| Compound | Symmetry | Method | Calculated energy gap [eV] |
|---|---|---|---|
| MgSc2C | R-3m | HSE12s | 0.00 |